Calculations on Zn₂CdS₃ (Cc, No. 9) with r2SCAN shifted to the HSE06 gap yield a refractive index at 589 nm (at 9° from c) of 2.40, a refractive index at 589 nm (along b) of 2.41 and a refractive index at 589 nm (nearly perpendicular to the bc plane) of 2.41.
Calculations on ZnCa (Cmcm, No. 63) with r2SCAN meta-GGA yield a mean Bader charge (Ca) of 1.31 e and a mean Bader charge (Zn) of -1.31 e.
Calculations on CeFrSe₂ (R-3m, No. 166) with r2SCAN+rVV10 yield a nearest neighbours (Ce–Se) of 3.00 Å and a nearest neighbours (Fr–Se) of 3.68 Å.
With r2SCAN+U, we obtain for Fe₂Ge₃O₈ (C2/m, No. 12) a mean Bader basin volume (Fe) of 10.8 Å³, a mean Bader basin volume (Ge) of 6.1 Å³ and a mean Bader basin volume (O) of 12.2 Å³.